DFT results

crystal	symmetry	system	method	result	measured
Pd4InAs	Pmc21	(001) surface, slab: large	the study of adsorption in BEEF-vdW (on RPBE's structures)	BEEF-vdW ensemble spread of the O* binding energy 0.18 eV; BEEF-vdW ensemble standard deviation of the CO adsorption energy 0.13 eV; standard deviation of E<sub>ads</sub>(O) − E<sub>ads</sub>(CO) over the BEEF-vdW ensemble 0.24 eV	-
Ti2TaC3	Pnma	-	PBEsol	ρ 8.42 g/cc; formation energy with respect to competing phases -1 meV atom⁻¹; D(E<sub>F</sub>) 0.26 per eV per atom	-
Ga<sub>2</sub>SiTe	I-42d, No. 122	-	HSE06	theoretical direct band gap 1.57 eV; bandgap calculated with spin–orbit coupling (SOC) 1.29 eV	-
NpSc<sub>2</sub>O<sub>6</sub>	P4<sub>2</sub>/mnm, No. 136	-	r2SCAN	net magnetic moment μ 0.00 μB per atom	-
Zr<sub>3</sub>Hf<sub>2</sub>N<sub>4</sub>(2 0 -3) slab	C2/m, No. 12	-	r2SCAN	E<sub>vac</sub> − E<sub>F</sub> 2.68 eV	-
Rb2Se5	P212121	-	r2SCAN+rVV10, with faces that a learned potential relaxed and DFT didn't	5 nm particle formation energy from slabs optimized with a machine learning potential rather than DFT -0.649 eV/atom	-
Ce<sub>3</sub>Te<sub>4</sub>	I-43d, No. 220	-	r2SCAN	formation energy from the elements -1.77 eV/atom	formation enthalpy -1140 kJ/mol (calorimetry)
anti-Ruddlesden–Popper Ca<sub>4</sub>As<sub>2</sub>O	-	-	r2SCAN+rVV10	ρ 3.47 g/cc; formation energy with respect to competing phases -54 meV atom⁻¹; cohesive energy 4.53 eV/atom	-